indium tin oxide (In4Sn3O12) in P1, point defect Sn_In, site 1a at 0.53 0.29 0.18, in the growth that favours it most
functional: r2SCAN with HSE06 band edges
remark: further charges may be stable; Its formation energy is below zero at every Fermi level, so either the crystal takes up this defect in bulk, or a competing phase that would limit it isn't listed
formation energy with Fermi level in mid gap: -1.73 eV

ordered W0.5Mo0.5Se2 in P-6m2, point defect Nb_W, in the growth that favours it most
functional: r2SCAN+rVV10 with HSE06 band edges
formation energy with Fermi level in mid gap: -0.23 eV

ordered MgSiAs1.5P0.5 in C2, point defect V_Si, in the growth that favours it most
functional: r2SCAN with HSE06 band edges
remark: further charges may be stable
formation energy with Fermi level in mid gap: 2.36 eV

stannite Cu2ZnSiTe4 in I-42m, point defect H_i, in the growth that favours it most
functional: r2SCAN+rVV10 with HSE06 band edges
formation energy with Fermi level in mid gap: 1.58 eV